DFT results

Crystal & Space group & Case & Theory & Remark & Result \\
\hline
La2Pt4ZnAg3 & C222 & biaxially strained by +1% in the (100) plane & SevenNet-l3i5 (machine-learned potential) & - & volume 21.0 Å³ per atom \\
LaYInZn & F-43m & - & r²SCAN & - & ΔHf -0.48 eV atom⁻¹ \\
AlGeTe3 & P-31m & - & DD-r2SCANH+SOC & - & theoretical minimum direct band gap 1.651 eV \\
CuAlBi & P63mc & - & PET-OMAD-S (machine-learned potential) & - & C44 10.94 GPa; ν (Hill average) 0.366; polycrystalline P-wave velocity 3.251 km s⁻¹; vt (polycrystal) 1.495 km s⁻¹; Debye characteristic temperature from elastic data 181.4 K \\
AgAlP2Se5S & P1 & - & HSE06+D3 & - & volume 23.4 Å³ per atom \\
VRu2Hg & Fm-3m & under 10 GPa & r²SCAN & - & unit cell dimension a 6.124 Å; mass density 13.12 g/cc; average nearest-neighbor distance ⟨dNN⟩ 2.652 Å; mean distance d_avg of the 8 nearest atoms from the Hg site 2.652 Å \\
AgAu2TeSe3Br & Cm & - & HSE06 & doubtful: it relaxed to a cell whose proportions differ from the given one's by over 8% & volume 29.8 Å³ per atom \\
IrPtSn4 & P4/mmm & biaxially strained by -0.8% in the (001) plane & LDA & - & strain energy Es 1.223 meV per atom; mean in-plane normal stress in the tension-positive convention -1.357 GPa \\